With r2SCAN+rVV10, we obtain for TlGeS2 (space group Pnma) a mean phonon frequency ⟨ω⟩ for Tl atoms of 41 cm-1, a mean phonon frequency ⟨ω⟩ for Ge atoms of 181 cm-1 and a mean phonon frequency ⟨ω⟩ for S atoms of 221 cm-1.
Calculations on CuRhGeS4 (space group Imma) with r2SCAN meta-GGA yield a mean polar LO phonon energy of 27 meV.